Simulation summary

Crystal	System	Method	Result
α-cristobalite SiO2(101) with 4.9 single silanols per nm²	etch step (*O)3SiBr + HCl(g) → (*O)2SiBrCl + *OH (HCl breaking the Si-O back bond), 1.63 nm² cell	r²SCAN+rVV10	Si-Cl distance at the transition state (a bond that the reaction forms) 2.25 Å; O-H distance at the transition state (a bond that the reaction forms) 0.98 Å; chlorine–hydrogen separation in the transition state for the bond that breaks 2.12 angstrom; silicon–oxygen separation in the transition state for the bond that breaks 1.90 angstrom
F/Si(111) at a coverage of one F on every top-layer Si atom	etch step (*Si)3SiF + HCl(g) → (*Si)2SiClF + *SiH (HCl breaking the Si-Si back bond), 1.15 nm² surface cell	r²SCAN+rVV10	Si-Cl distance at the transition state (a bond that the reaction forms) 2.33 Å; Si-H distance at the transition state (a bond that the reaction forms) 1.84 Å; chlorine–hydrogen separation in the transition state for the bond that breaks 1.46 angstrom; scissile Si–Si bond length in the transition-state geometry 2.77 angstrom; lower-bound value of the transition structure's imaginary frequency 682 1/cm